Computed values

According to r2SCAN + Landauer transport, W solute at the Σ9 (221)[1-10] STGB in fcc Cu (substituting for Cu, 5.21 solute atoms per nm²) (remark: this method missed its lab check on pure metals' clean boundaries; may not be converged) has a solute-induced increase in specific grain boundary resistance of 0.867 fΩ m², an area-normalized resistance of 1.12 fΩ m², a mean electron reflectivity of 56.0 % and a specific Landauer conductance (per unit area) of 0.5016 ×10¹⁵ S/m².